DFT results

Within HSE, an N atom (bonded to 3 Ga at 1.87 to 2.02 Å and 1 Al at 1.91 Å; 3.2 Å from the defect's centre; 1.0 Å into the Al0.25Ga0.75N from the interface at the Ga face (0001) of GaN) at an N vacancy (charge +3; 1.0 Å into the Al0.25Ga0.75N from the interface at the Ga face (0001) of GaN) in a stack of epitaxial Al$_{0.25}$Ga$_{0.75}$N on GaN(0001) with no misfit strain relaxation (remark: one small model of the interface; the alloy is an ordered stand-in) is found to have a ground-state N partial charge from intrinsic atomic orbitals of -0.89 e.

Within HSE, an N atom (bonded to 3 Si at 1.71 to 1.77 Å; 5.1 Å from the defect's centre; 3.9 Å into the amorphous Si3N4 from the interface at the metal face (0001) of Al0.25Ga0.75N) at an N vacancy (charge +1; 1.2 Å into the amorphous Si3N4 from the interface at the metal face (0001) of Al0.25Ga0.75N) in a stack of Al$_{0.25}$Ga$_{0.75}$N with Si$_3$N$_4$ films on its polar faces (remark: one small model of the interface) is found to have a ground-state N partial charge from intrinsic atomic orbitals of -1.10 e.